DFT results

MgSnO2 in Pmm2, two-dimensional structure, number of layers: 2 by DFT-LDA => cleaving energy 0.32 J m-2
Ta2NiSi2 (100) surface in C2/m, t_film = 8.3 Å by TASK => electronic density of states near the Fermi level (within about 0.2 eV) 0.596 states/eV per atom
CrCo2 (010) surface in Cmcm, t_film = 12.8 Å by MEAM (force field) => E_surf 1.94 J m-2
Ti2ZnSb3 in P-4m2, In_Zn defect, 1-in-4 replacement by PET-OMAD-S (machine-learned potential) => ΔE_sub 0.42 eV
AgSn4 in P4/nbm by r2SCAN+SOC (remark: doubtful: it includes the strain energy of another functional's geometry) => formation enthalpy 0.15 eV/atom
Sr2CaAu in Pnma by GGA-PBEsol => formation enthalpy -0.43 eV/atom
RuGeSi in P4/nmm, (001) surface, 21.5 Å film by HSE06 hybrid DFT => calculated band gap E_g 0.00 eV
ordered Bi2Mo0.5W0.5O6 in C2 by DFT-LDA (remark: doubtful: it includes the strain energy of another functional's geometry) => ΔH_mix relative to Bi2WO6 (Aea2) and Bi2MoO6 (Aea2) 1.093 meV atom⁻¹
BaCo2N2 (101) surface in I4/mcm, t_film = 7.5 Å by HISS+SOC (remark: doubtful: it includes the strain energy of another functional's geometry) => E_surf 0.81 J m-2
MgSnGe2O6 in R3, two-dimensional structure, 1-layer slab by r2SCAN+rVV10 => avg. NN distance r_NN 1.915 Å, vertical height h between the lowest and highest atoms 3.550 Å, a 4.982 Å
Sc2SnN (11-20) surface in P63/mmc, t_film = 4.9 Å by r2SCAN meta-GGA => electronic density of states near the Fermi level (within about 0.2 eV) 0.961 states/eV per atom
NiPd3Ti4 in Cm by GGA-PBEsol (remark: doubtful: the cell and its end members may not have kept one structure) => ΔH_mix relative to NiTi (P21/m) and PdTi (P21/m) 23.77 meV atom⁻¹
HfZr2TiN4 in P3m1 by PET-MAD-S 1.6 (machine-learned potential) => Voigt–Reuss–Hill shear modulus 173.1 GPa, modulus of elasticity (Hill average) 416.2 GPa, elastic stiffness c11 476.1 GPa, elastic stiffness c12 99.41 GPa, elastic stiffness c13 99.66 GPa, elastic stiffness c33 548.0 GPa
Zr2Co in I4/mcm, Sc substituting for Zr, 1 in 16 by HISS => electronic density of states near the Fermi level (within about 0.4 eV) 0.676 states/eV per atom
Co5Ga4Ge in P4/mmm by MACE-MPA-0 (machine-learned potential) => formation enthalpy -0.25 eV/atom
K3Cl2I (11-20) surface in P-3m1, t_film = 4.6 Å by r2SCAN meta-GGA => electron affinity (EA) 1.13 eV
ThCr2Si2-type TbFe2Ge2 (100) surface, t_film = 4.0 Å by PBEsol+DMFT => maximum long-time d-shell magnetic moment in the paramagnetic phase 1.121 μB, largest unscreened (instantaneous) d-shell local moment 2.026 μB, mass enhancement factor 2.640
Ca4SmB3O10 in Cm, Sr substituting for Ca (site 1 of 2), 1 in 8 by r2SCAN meta-GGA (remark: doubtful: it includes the strain energy of another functional's geometry) => ΔE_sub 0.03 eV
SnPt2O6, neutral O vacancy (next to 3 Pt) in a sheet, 27-atom cell by HSE06 hybrid DFT (remark: doubtful) => ionization potential 8.09 eV
A15 triniobium germanide by optB88-vdW => electronic density of states near the Fermi level (within about 0.4 eV) 1.148 states/eV per atom
Ba3Ga5 in P63/mmc, V_Ba (q = 0) defect (18-fold site), simulation box of 32 atoms by r2SCAN meta-GGA => electronic density of states near the Fermi level (within about 0.4 eV) 0.394 states/eV per atom
La4CoCl5 in C2/m, Cl_i (q = 0) defect, 30-atom supercell, elemental reference states by r2SCAN+SOC (remark: doubtful: it includes the strain energy of another functional's geometry) => formation energy -3.10 eV
Ca2YAu3 in Cmmm, Au_Y (q = 0) defect, 24-atom supercell, elemental reference states by vdW-DF2 (remark: doubtful: it includes the strain energy of another functional's geometry) => formation energy 0.59 eV
KPbF2Br in Cmcm by DFT-LDA => m_e* 0.90 m_e